DFT results

Al at the Σ11 (113)[1-10] symmetric tilt grain boundary in fcc Ir, 1.17 solute atoms per nm² by RPBE (remark: the same calculation in r2SCAN missed its lab check) → impurity segregation energy at its preferred segregation site, relative to its preferred site in bulk iridium (negative if bound) -0.21 eV